DFT results

double perovskite Ca3O6W was studied in r2SCAN meta-GGA, where its mass density equals 5.18 g/cm3, its formation energy ΔEcp relative to the most competing phases equals 9 meV atom⁻¹ and its E_coh per atom equals 6.18 eV/atom.
cubic BiRhTe in P2_13 was studied in HSEsol, where its calculated smallest valence-to-conduction band separation at the same k-point equals 0.67 eV, its calculated band gap with SOC equals 0.33 eV, its mass density equals 10.82 g/cm3 and its formation energy ΔEcp relative to the most competing phases equals -94 meV atom⁻¹. In the lab, BiRhTe (pyrite type) shows a density of 10.61 g/cm³ (298 K, X-ray density).
The (113) surface of HfTa3Si2 in Fmm2 was studied in r2SCAN meta-GGA, where its surface energy σ equals 2.62 J/m2.
orthorhombic AlHgSr in Imm2 was studied in r2SCAN meta-GGA, where its mass density equals 6.65 g/cm3, its formation energy ΔEcp relative to the most competing phases equals -14 meV atom⁻¹, its E_coh per atom equals 2.41 eV/atom and its DOS at EF equals 0.41 per eV per atom.
monoclinic S4SiSr2 in P2_1 was studied in r2SCAN+rVV10, where its heat of formation equals -1.84 eV/atom.
monoclinic HgO4W in P2/c was studied in Boltzmann equation in r2SCAN, where its coherence fraction κC/(κP + κC) at 300 K from r2SCAN BTE calculations equals 11.50 %, its maximum-to-minimum directional phonon thermal conductivity ratio at 300 K from the r²SCAN functional equals 3.03, its κ_lat along the lowest-conductivity axis (T = 300 K, r²SCAN) equals 1.31 W/(m K), its r2SCAN average phonon linewidth-to-frequency ratio at 300 K equals 3.1 % and its BTE-calculated mean phonon thermal conductivity κph at 300 K using the r²SCAN functional equals 2.57 W/(m K).
Within HSE06 hybrid DFT, chalcopyrite InLiTe2 is found to have a calculated smallest valence-to-conduction band separation at the same k-point of 2.32 eV and a calculated band gap with SOC of 2.02 eV. Experiment gives it a band gap of 1.46 eV (chalcopyrite).
Within r2SCAN+rVV10, tetragonal Bi4SeY5 in I4/m is found to have a bulk modulus of 64 GPa.
Sr2YTaO6 in P21/c was studied in r2SCAN+rVV10, where its mass density equals 6.43 g/cm3, its formation energy ΔEcp relative to the most competing phases equals -49 meV atom⁻¹ and its E_coh per atom equals 6.90 eV/atom.
Within r2SCAN meta-GGA, trigonal As2CoNi in P-3m1 is found to have a mass density of 8.07 g/cm3, a formation energy ΔEcp relative to the most competing phases of 42 meV atom⁻¹, an E_coh per atom of 3.99 eV/atom and a DOS at EF of 0.57 per eV per atom.
SrSiF6 in R-3m was studied in r2SCAN+rVV10, where its heat of formation equals -3.86 eV/atom.
monoclinic Cr2Li3O6V in C2/m was studied in r2SCAN+U, where its thermal-conductivity-weighted median phonon mean free path Λ50 at 300 K (Boltzmann transport, r2SCAN with Hubbard U) equals 19.8 nm and its four-phonon contribution to the total scattering rate of heat-carrying phonons at 300 K (BTE, r2SCAN+U) equals 11.3 %.